Calculations on hexagonal Fe3GaSe6 (space group P63) with r2SCAN meta-GGA yield a net magnetic moment of 0.00 μB/atom.
With r2SCAN meta-GGA, we obtain for tetragonal GeWO4 (space group I41/a) a volume of 9.8 Å³/atom.
With r2SCAN meta-GGA, we obtain for monoclinic CsNaCdO2 (space group C2/m) a net magnetic moment of 0.00 μB/atom.
With r2SCAN meta-GGA, we obtain for orthorhombic CuNi3Sn2S8 (space group Imm2) (remark: the magnetic order is undecided) a net magnetic moment of 0.07 μB/atom.